Simulation summary

## bare TiN(100), MoCl5 adsorbed on a full inhibitor layer of pentanenitrile (bound by BuCN → C5H8N* + ½ H2; 2.8 per nm²), 1.78 nm² cell, gas at 10 Pa
transition-state theory on rev-vdW-DF2//r2SCAN+rVV10 results
remark: not checked against measurements; with estimated vibrations
log10 of the equilibrium fractional coverage of the molecular (non-dissociated) precursor state at 400 °C, ignoring its reactions: 0.0

## bare Cu(111), tricarbonyl(trimethylenemethane)ruthenium adsorbed on a full inhibitor layer of octylphosphonic acid (bound by OctPO3H2 → PC8H18O3* + ½ H2; 5.4 per nm²), 1.48 nm² cell, gas at 10 Pa
transition-state theory on rev-vdW-DF2//r2SCAN+rVV10 results
remark: not checked against measurements; with estimated vibrations
log10 of the equilibrium fractional coverage of the molecular (non-dissociated) precursor state at 250 °C, ignoring its reactions: -11.8

## bare W(110) surface, dimethylbis(methylcyclopentadienyl)hafnium adsorbed on a full inhibitor layer of acetic acid (bound by AcOH → C2H3O2* + ½ H2; 7.4 per nm²), less one molecule per cell,, 1.48 nm² slab cell, gas phase at 10 Pa
transition-state theory on rev-vdW-DF2//r2SCAN+rVV10 results
remark: not checked against measurements; its electronic state is in doubt; with estimated vibrations
log10 of the equilibrium fractional coverage of the molecular (non-dissociated) precursor state at 250 °C, ignoring its reactions: -11.7

## amorphous HfO2 film surface with an areal OH density of 6.7/nm², MoO2Cl2 adsorbed on a full inhibitor layer of bis(dimethylamino)dimethylsilane (bound by SiMe2(NMe2)2 + H* → SiC4H12N* + C2H7N; 1.7 per nm²), 1.19 nm² slab cell, gas phase at 10 Pa
transition-state theory on rev-vdW-DF2//r2SCAN+rVV10 results
remark: not checked against measurements; one patch of a glass that a learned potential made; with estimated vibrations
log10 of the equilibrium fractional coverage of the molecular (non-dissociated) precursor state at 400 °C, ignoring its reactions: -4.0

## (0001) face of ruthenium with atomic oxygen adsorbed in one of every four hcp hollows (2×2 periodicity), MoO2Cl2 adsorbed on a full inhibitor layer of aniline (bound by aniline → C6H6N* + ½ H2; 4.0 per nm²), less one molecule per cell,, 1.76 nm² slab cell, gas phase at 10 Pa
transition-state theory on optB88-vdW//r2SCAN+rVV10 results
remark: not checked against measurements; with estimated vibrations
log10 of the equilibrium fractional coverage of the molecular (non-dissociated) precursor state at 400 °C, ignoring its reactions: -1.1

## amorphous SiO2 film surface with an areal OH density of 4.1/nm², bis(cyclopentadienyl)nickel adsorbed on a full inhibitor layer of (dimethylamino)trimethylsilane (bound by SiMe3(NMe2) + H* → SiC3H9* + C2H7N; 2.8 per nm²), less one molecule per cell,, 1.45 nm² slab cell, gas phase at 10 Pa
transition-state theory on r2SCAN+rVV10 results
remark: not checked against measurements; one patch of a glass that a learned potential made; the slab has a lower form; with estimated vibrations
log10 of the equilibrium fractional coverage of the molecular (non-dissociated) precursor state at 250 °C, ignoring its reactions: -6.5

## amorphous Si3N4 with surface densities of 4.3 NH2 and 4.3 NH per nm², tricarbonyl(trimethylenemethane)ruthenium adsorbed on a full inhibitor layer of octylphosphonic acid (bound by OctPO3H2 + NH2* → PC8H18O3* + NH3; 4.3 per nm²), less one molecule per cell,, 1.16 nm² slab cell, gas phase at 10 Pa
transition-state theory on r2SCAN+rVV10 results
remark: not checked against measurements; energies may be too low, as the slab itself rearranged; one patch of a glass that a learned potential made; the reference layer relaxed to a lower form; the slab has a lower form; with estimated vibrations
log10 of the equilibrium fractional coverage of the molecular (non-dissociated) precursor state at 250 °C, ignoring its reactions: -7.7